Computed values

Nb2Br5Cl3 (Cm)
functional: HSE06+D3(BJ)-ATM
remark: doubtful: it includes the strain energy of another functional's geometry
mixing enthalpy with respect to C2/m NbCl$_4$ and C2/m NbBr$_4$: 17.53 meV per atom